Calculated properties

## orthorhombic BiAg₂O₃ [Pnn2, no. 34]
DFT (r2SCAN) results
magnetic moment: 0.00 μB/atom